Compound, Symmetry, Theory, Energy relative to the R3m structure [meV/atom]
GeC, P42/mnm, PET-MAD-S 1.6 (machine-learned potential), 111.2